First-principles data

We ran DFT (PBE) on a freestanding sheet of ordered Hf0.5Zr0.5AsI (remark: doubtful) and found that its E_vac − E_VBM is 4.47 eV. When a freestanding sheet of Hf3S4Se2 (+1% in-plane uniaxial strain perpendicular to the shortest lattice vector) is calculated with PBE0@PBE, the E_vac − E_VBM is 6.81 eV. We ran DFT (PBE) on a freestanding sheet of ordered SnS1.5Se0.5 (remark: doubtful) and found that its E_vac − E_VBM is 6.10 eV. We ran DFT (PBE) on a sheet of WMoO6 (remark: doubtful) and found that its E_vac − E_VBM is 8.75 eV. We ran r2SCAN meta-GGA on a freestanding sheet of ordered Hf0.5Ti0.5SSe (uniaxial Δa/a0 = +0.5%, with a the shortest lattice vector) and found that its E_vac − E_VBM is 5.89 eV. When a freestanding sheet of ordered MoSe0.5S1.5 (+0.8% equibiaxial in-plane strain) is calculated with DFT (PBEsol), the E_vac − E_VBM is 5.78 eV. When a freestanding sheet of ordered Hf0.5Zr0.5NBr (in-plane uniaxial ε = +6%, ⊥ shortest lattice translation, other dimensions kept constant) is calculated with DFT (PBEsol), the E_vac − E_VBM is 6.35 eV. When a freestanding sheet of ordered SnS0.5Se1.5 is calculated with DFT (PBE), the E_vac − E_VBM is 6.07 eV. When a sheet of NbOBrI (-0.75% biaxial strain in its plane) is calculated with DFT (PBEsol), the E_vac − E_VBM is 5.54 eV. We ran PBE+D3 on a freestanding sheet of SnO and found that its E_vac − E_VBM is 5.35 eV. We ran DFT (PBEsol) on a freestanding sheet of VReS2Se2 (remark: doubtful) and found that its E_vac − E_VBM is 5.76 eV. We ran rev-vdW-DF2 on a sheet of Hf2SSe3 and found that its E_vac − E_VBM is 5.89 eV. We ran HSE06 hybrid DFT on a freestanding sheet of BiAsSe2Te (remark: doubtful) and found that its E_vac − E_VBM is 6.07 eV. When a freestanding sheet of ordered PbS0.5Se0.5 is calculated with DFT (PBE) (remark: doubtful), the E_vac − E_VBM is 4.42 eV. We ran PBE+D4 on a sheet of As4S3Se3 (+1% biaxial strain in its plane) (remark: doubtful) and found that its E_vac − E_VBM is 5.31 eV. We ran RPBE on a sheet of PtSSe (remark: doubtful) and found that its E_vac − E_VBM is 6.35 eV. When a freestanding sheet of CuCl is calculated with DFT-LDA, the E_vac − E_VBM is 5.59 eV. When a freestanding sheet of InGa5Te6 is calculated with DFT (PBEsol), the E_vac − E_VBM is 5.01 eV. When a freestanding sheet of Bi2Te2Se (-0.8% equibiaxial in-plane strain) is calculated with DFT-LDA (remark: doubtful: the k-points may have missed a band edge, or a crossing of bands), the E_vac − E_VBM is 5.45 eV. When a freestanding sheet of Hf2TiS6 (+0.5% equibiaxial in-plane strain) is calculated with DFT (PBEsol), the E_vac − E_VBM is 6.15 eV. We ran DFT (PBE) on a sheet of BiSb3Se2Te4 (+0.5% biaxial strain in its plane) and found that its E_vac − E_VBM is 5.16 eV. When a sheet of SnPt2S6 is calculated with DFT (PBE), the E_vac − E_VBM is 6.18 eV. When a freestanding sheet of ordered Cd0.5Zn0.5Cl2 is calculated with r2SCAN meta-GGA, the E_vac − E_VBM is 8.33 eV. When a freestanding sheet of BiPS3 is calculated with TPSS, the E_vac − E_VBM is 5.62 eV. We ran DFT-LDA on a freestanding sheet of WSeTe (constrained to the ZrSeTe lattice) (remark: doubtful) and found that its E_vac − E_VBM is 5.26 eV. We ran r2SCAN meta-GGA on a freestanding sheet of ordered WTe0.5Se1.5 (remark: doubtful) and found that its E_vac − E_VBM is 5.41 eV. When a freestanding sheet of Tl2O is calculated with WC, the E_vac − E_VBM is 4.87 eV. We ran HSE06@PBE on a sheet of SnSSe (remark: doubtful) and found that its E_vac − E_VBM is 6.55 eV. We ran DFT (PBEsol) on a freestanding sheet of BiSbSe3 and found that its E_vac − E_VBM is 5.63 eV. We ran DFT (PBE) on a freestanding sheet of V2O5 (uniaxial Δa/a0 = +2.4%, with a the shortest lattice vector) and found that its E_vac − E_VBM is 8.76 eV. We ran r2SCAN meta-GGA on a sheet of SnPbSSe (+2.25% biaxial strain in its plane) (remark: doubtful) and found that its E_vac − E_VBM is 3.86 eV. When a freestanding sheet of MoW2S3Se3 is calculated with DFT (PBEsol) (remark: doubtful), the E_vac − E_VBM is 5.90 eV.